First-principles data

A two-dimensional crystal of HfZrPt<sub>2</sub>Se<sub>8</sub> was studied in PET-OMat-S (machine-learned potential), where its energy of mixing from ZrPtSe4 and HfPtSe4 as such sheets equals -0.222 meV/atom.